scalar-relativistic PBE0 predicts that an isolated pair of neutral He and Hg atoms (lowest electronic state found, relative to the separate atoms) (remark: not checked against measurements) has an E_int at R = 2.4 Å of 0.275 eV, an E_int at R = 2.6 Å of 0.146 eV, an E_int at R = 2.8 Å of 0.074 eV and an E_int at R = 3 Å of 0.035 eV.
r2SCAN gives an As interstitial (As_{i}) in alpha-quartz SiO2 (in the lowest form on its migration path) (remark: a rival form or path lies close; depends on the cell's size; not checked against measurements) a lowest of the three principal elastic dipole components, charge -1, Fermi level pinned to the VBM (positive = lattice dilation) of 1.9 eV, a median eigenvalue of P_ij for q = -1 and E_F = E_v (positive = lattice expansion) of 11.9 eV and a largest eigenvalue of the defect force-dipole tensor at charge -1, with the Fermi level at the valence band edge (positive when the defect expands the lattice) of 16.1 eV.
PBEsol ΔSCF on r2SCAN+rVV10 geometries gives an O atom (bonded to H and C, and to Si of the surface) of intact adsorbed iPrOH on pristine NiSi(010) in the Pnma setting with b as the smallest lattice parameter (coverage 0.89 per nm²) (remark: not checked against measurements; the thin slab distorts; the surface is metastable, as it has a lower form) a core-level O 1s binding-energy shift (relative to O bonded to H and C in gaseous iPrOH, after adding the adsorbate-free surface's work function) of 0.00 eV.
r2SCAN+rVV10 predicts that ZrO2 in space group Pca2₁ (No. 29) ((111) film at 0% biaxial strain, single domain, axis 1 the long one and 3 along the polarization as counted from fluorite) has a clamped-ion piezoelectric constant e33 of 0.66 C/m2, a piezoelectric tensor component e33, internal-displacement contribution of -2.33 C/m2 and a C33 at fixed internal atomic coordinates of 423 GPa.